r2SCAN run on Al3NbO4(PO4)2 in C2221 finished: cell volume per atom = 17 Å³ per atom